Computed values

Formula & System & Method & Remark & (+2/+1) charge transition level above the VBM of 4H-SiC [eV] \\
\hline
an O dangling bond (backed by one Si) with added CH3 near the interface of SiO2 on the polar faces of 4H-SiC & 3.3 Å into the amorphous SiO2 from interface 1, the Si face, (0001), of 4H-SiC against SiO2 & r2SCAN & one site in one model; a metastable level in HSE06; a lower structure may be missing; the carrier is trapped on other atoms nearby; the same calculation in HSE06 missed its lab check & 0.66 \\